Computed values

interstitial O at the Σ11 (113)[1-10] symmetric tilt grain boundary in fluorite CoSi2, 1.07 solute atoms per nm²; r2SCAN + Landauer transport (remark: this method missed its lab check on pure metals' clean boundaries; may not be converged); ΔγGB (specific resistance change from the clean GB) 0.15 fΩ m²; ASR (area-specific resistance) 2.14 fΩ m²; mean electron reflectance 63.1 %; area-normalized Landauer conductance 0.2955 ×10¹⁵ S/m²
intermetallic ZrNiGa [No. 189], r²SCAN geometry; r2SCAN with spin–orbit coupling; average Fermi velocity 4.24 ×10⁵ m/s
dimolybdenum nitride [No. 141], vacancy-mediated migration of gold, Mo-site substitutional–vacancy pair, vacancy also on the Mo site; optB86b-vdW on r2SCAN geometries (remark: not checked against measurements; the host's order may not be its lowest; the perfect host can distort, which makes this less sure; may not be converged with the cell's size); solute–vacancy binding energy (positive = attractive) 0.82 eV
GB diffusion of Ta in the Σ5 (310)[001] symmetric tilt GB of fcc Cu; PBEsol (remark: the same calculation in r2SCAN missed its lab check); sum of migration energy along [001] and any defect formation energy 1.84 eV; sum of migration energy along [1-30] and any defect formation energy 2.18 eV; activation energy in the easiest direction minus the bulk value -0.13 eV; activation enthalpy of s·δ·Dgb relative to volume diffusion, lowest-energy direction -1.23 eV
a-SiO₂ with a surface OH coverage of 4.1 per nm², reaction [C7H18NO2Si]* + Ru(tmm)(CO)3 → [C7H18NO2Si]Ru(tmm)(CO)2* + CO (Ru(tmm)(CO)3 = tricarbonyl(trimethylenemethane)ruthenium) at a full inhibitor layer of (3-aminopropyl)triethoxysilane (bound by APTES + H* → SiC7H18NO2* + C2H6O; 1.4 per nm²), less one molecule per cell,, cell footprint 1.45 nm², gas pressure set to 10 Pa; transition-state theory on optB88-vdW//r2SCAN+rVV10 (remark: not checked against measurements; an unconfirmed saddle; one patch of a glass that a learned potential made; the slab has a lower form; with estimated vibrations); log10(k/s⁻¹) from the adsorbed state at 250 °C -9.6
thermal ALD of Ir on Ir(111) from Ir(Me-amd)(CO)2, then N2H4, doses: 10 Pa for 2 s then 100 Pa for 10 s, with 5 s purges, Me-amd: N,N'-dimethylacetamidinate; a mean-field microkinetic model on rev-vdW-DF2 (worse than guessing on published processes) (remark: this model missed its lab check; the model has no sink for the precursor's carbon, so any that stays limits growth; rests on which adsorbates are assumed to crowd each other; the precursor may go on decomposing, so the real window may end far lower; the film may be impure; by-products leave only because the model's crowding weakens their binding; near this end, growth that counts as self-limited may still rise with the dose); onset temperature of the ALD window in a scan from 50 to 400 °C 225 °C
L10 TiGa [P4/mmm], r2SCAN structure; LAK; areal ballistic conductance for transport normal to the (001) plane 0.612 ×10¹⁵ S/m²; areal ballistic conductance for transport normal to the (100) plane 0.751 ×10¹⁵ S/m²; areal ballistic conductance for transport normal to the (110) plane 0.817 ×10¹⁵ S/m²; areal ballistic conductance for transport normal to the (101) plane 0.736 ×10¹⁵ S/m²; areal ballistic conductance for transport normal to the (111) plane 0.806 ×10¹⁵ S/m²
intermetallic LiIrAl₂ [No. 225], r²SCAN geometry; r2SCAN; areal ballistic conductance for transport normal to the (001) plane 0.892 ×10¹⁵ S/m²; areal ballistic conductance for transport normal to the (110) plane 0.884 ×10¹⁵ S/m²; areal ballistic conductance for transport normal to the (111) plane 0.873 ×10¹⁵ S/m²
cubic antiperovskite Ca₃AuN, r²SCAN geometry; r2SCAN with spin–orbit coupling + Boltzmann transport with a constant mean free path (remark: the same calculation in r2SCAN missed its lab check; the mean Hall coefficient's sign depends on the scattering that is assumed); ordinary low-field Hall coefficient RH at 295 K (negative for electrons) -4.35 ×10⁻¹⁰ m³/C
clean monoclinic HfO₂(-111) surface, surface Hf atom (bonded to 6 O, and to S of the adsorbate; 1.1 Å below the adsorbate-free surface's top heavy atom) beside intact adsorbed H2S, adsorption density 0.76 nm⁻²; HSE06 ΔSCF on r2SCAN+rVV10 geometries (remark: its lab check passed, but had no case like this; at best metastable, as a reacted form is lower; less sure for a transition metal in a compound); Hf 4f7/2 binding energy shift relative to the substrate peak 0.25 eV
amorphous InGaZnO4 with 6.9 OH per nm², reaction O-AlCl2* + H2O → O-AlCl(OH)* + HCl (co-reactant's ligand exchange; following O-H* + AlCl3 → O-AlCl2* + HCl; the grafted Al is bonded to one O and one OH of the surface), 1.16 nm² cell; transition-state theory on RPBE//r2SCAN+rVV10 (remark: r2SCAN+rVV10 missed its lab check on barriers; a higher saddle may lie on the way; one patch of a glass that a learned potential made; the barrier may be largely the molecule's release from another site; the products lie above the transition state); base-10 logarithm of the rate constant (s⁻¹) at 300 °C, with the adsorbed state as the initial state 5.2; base-10 logarithm of the rate constant (s⁻¹) at 400 °C, with the adsorbed state as the initial state 6.3
a-InGaZnO (In:Ga:Zn = 1:2:1), O atom (neighbours Ga at 1.89 Å (which has 4 O), In at 2.14 Å (6 O), In at 2.18 Å (5 O), In at 2.47 Å (6 O)), no defects, quench #4; r2SCAN ΔSCF (remark: not checked against measurements; a learned potential made the glass); core-electron binding energy shift ΔCEBE of O 1s from the O mean in the defect-free film 0.23 eV
O at the Σ9 symmetric tilt boundary with GB plane (221) and tilt axis [1-10] in bcc Mo, replacing the most tightly squeezed molybdenum atom, one solute atom for every 0.89 nm²; r2SCAN (remark: this method missed its lab check; the solute relaxes over 1 Å off that site); impurity segregation energy, bulk Mo interstitial site as zero (negative = exothermic segregation) -2.47 eV
NH3 adsorbed on Rh(111); detailed balance with unit sticking on optB88-vdW//rev-vdW-DF2 (remark: the same calculation in rev-vdW-DF2 missed its lab check on binding energies); log10(kd/s⁻¹) for desorption at 200 °C 4.4; log10(kd/s⁻¹) for desorption at 300 °C 6.2; log10(kd/s⁻¹) for desorption at 400 °C 7.5
H-terminated Si(001)-(2×1) with rebonded SB steps, reaction Si3H8(g) + H* → SiH3* + Si2H6(g) (exchange with a surface group; the molecule's Si atom gives one of its own H atoms to the leaving group, and takes the surface's) at a surface Si atom that is rebonded to a step, surface cell area 4.73 nm²; transition-state theory on r2SCAN+rVV10 (remark: not checked against measurements; a lower path may exist); base-10 logarithm of the rate constant (s⁻¹) at 800 °C, with the adsorbed state as the initial state 3.7; base-10 logarithm of the rate constant (s⁻¹) at 1000 °C, with the adsorbed state as the initial state 5.1
carbon-doped oxide (SiCOH) with one CH3 per Si (amorphous Si₂₂C₂₂O₃₃H₆₆ model), reaction Si-O + HCl → Si-Cl + H-O of one molecule with one Si-O bond, at one 1.64 Å bond picked for a low transition state, with the attacked Si bonded to O at 1.61, O at 1.64, O at 1.64 and C at 1.84 Å, and the leaving O to 2 Si at an angle of 127° to the bond; PBE0-D3(BJ) on r2SCAN+rVV10 geometries (remark: not checked against measurements; the glass is a bond-switching model); ΔE(free molecule + empty glass → pre-reaction complex) -0.48 eV